{"formula": "Nb4Mn3Fe", "sg": "Pmmm", "xc": "DFT (r2SCAN)", "magnetic moment per atom [μB/atom]": 0.0}
{"formula": "ordered Mg0.5Zn0.5S", "sg": "Pmc21", "xc": "DFT (r2SCAN)", "rate of change of the band gap with pressure [meV/GPa]": 62.1, "calculated bandgap volume deformation potential αV [eV]": -4.23, "calculated derivative of the smallest direct gap with respect to ln V [eV]": -4.23, "modulus of hydrostatic compression [GPa]": 68.1}
{"formula": "Fr2Cu2F7", "sg": "C2/m", "xc": "r2SCAN shifted to the HSE06 gap", "long-wavelength index of refraction": 2.23, "high-frequency dielectric constant": 4.96, "double refraction at long wavelengths": 1.449, "birefringence value (Δn) at λ = 589 nm": 1.555, "photon energy hν at the 1 per micron onset of direct absorption [eV]": 1.05, "calculated absorption edge offset above Eg [eV]": 0.06}
{"formula": "Sc3CoAl", "sg": "C2/m", "xc": "DFT (r2SCAN)", "bulk modulus K [GPa]": 73}
{"formula": "Mg3RhGa3", "sg": "C2/m", "xc": "DFT (r2SCAN)", "Rh-4d N(EF) per eV per Rh atom": 0.41, "Ga-4s N(EF) per eV per Ga atom": 0.059, "Ga-4p N(EF) per eV per Ga atom": 0.46}
{"formula": "Sc5Au4Sn", "sg": "P4/mmm", "xc": "DFT (r2SCAN)", "calculated SOC-corrected band gap [eV]": 0.00}
{"formula": "Sc4IrAu2", "sg": "R-3m", "xc": "DFT (r2SCAN)", "closest Sc–Ir contact distance [Å]": 2.83, "closest Sc–Au contact distance [Å]": 2.84}
{"formula": "Pd8AuSe2", "sg": "Cm", "xc": "DFT (r2SCAN)", "modulus of elasticity in shear [GPa]": 25.3, "elastic modulus [GPa]": 71.8, "Poisson's ratio": 0.42, "D_calc [g cm⁻³]": 11.3, "modulus of hydrostatic compression [GPa]": 145, "universal anisotropic index": 1.3}